Q: What does RPBE//rev-vdW-DF2 give for the reaction N2H4* → 2 NH2* on Ru(0001) precovered with 11.8 F per nm² (1.02 nm² cell) (remark: any barrier to entering the layer is left out)?
A: The E_a,app (from the gas-phase reactant) is -0.11 eV.